## C8N8Ni2W (space group I4/mcm), 300 K
r²SCAN results
a-axis phonon thermal conductivity κph: 3.9 W/(m·K)
κL,b: 3.9 W/(m·K)
κL,c: 5.7 W/(m·K)

## O2Si (space group P2_1/c), 300 K
r²SCAN results
lattice thermal conductivity: 4.8 W/(m·K)
lattice thermal conductivity without isotope scattering: 4.8 W/(m·K)
lattice thermal conductivity including grain-boundary scattering (100 nm grains): 4.6 W/(m·K)
phonon thermal diffusivity: 2.8 mm²/s
heat-capacity-weighted anharmonic phonon linewidth as a percentage of frequency: 3.1
observed: O2Si (amorphous, fused quartz glass): thermal conductivity 1.4 W/(m K)

## CuAuF6 (space group R-3), at 300 K
r²SCAN results
lattice thermal conductivity: 6.9 W/(m·K)
lattice thermal conductivity without isotope scattering: 6.9 W/(m·K)
lattice thermal conductivity including grain-boundary scattering (100 nm grains): 5.2 W/(m·K)
phonon thermal diffusivity: 2.5 mm²/s
volumetric heat capacity at constant volume: 2.74 MJ/(m³ K)
heat-capacity-weighted anharmonic phonon linewidth as a percentage of frequency: 3.2

## AlKO12P4 (space group C2/m), 600 K
r²SCAN results
lattice thermal conductivity: 1.5 W/(m·K)
lattice thermal conductivity without isotope scattering: 1.5 W/(m·K)
lattice thermal conductivity including grain-boundary scattering (100 nm grains): 1.5 W/(m·K)
phonon thermal diffusivity: 0.63 mm²/s
heat-capacity-weighted anharmonic phonon linewidth as a percentage of frequency: 4.1